DFT results

Crystal & Symmetry & System & Theory & Density of states within about 0.2 eV of the Fermi level [states/eV per atom] \\
\hline
ordered Sn$_{0.375}$Ge$_{0.25}$Si$_{0.375}$ & P3m1 & at 1 GPa & DFT-LDA & 0.184 \\